Computed values

| Compound | Case | Functional | Remark | Binding energy E_b of the iridium 4f7/2 level with respect to the Fermi energy after calibration to one experimental line [eV] | E_B(Ir 4f7/2) − E_B(substrate Ir 4f7/2) [eV] | ΔBE_initial(Ir 4f7/2) vs. substrate peak [eV] | Final-state component of the Ir 4f7/2 CLS (referenced to the substrate line) [eV] |
|---|---|---|---|---|---|---|---|
| clean Ir(111) | surface Ir atom (bonded to 9 Ir, and to Si of the adsorbate; 0.1 Å above the adsorbate-free surface's top heavy atom; one of 2 alike) beside reacted SiH2 (split into SiH (on Ir) and H (on Ir)), at a coverage of 0.98/nm² | r²SCAN ΔSCF on r²SCAN+rVV10 geometries | its lab check passed, but had no case like this; other products may be lower | 60.41 | -0.40 | -0.51 | 0.11 |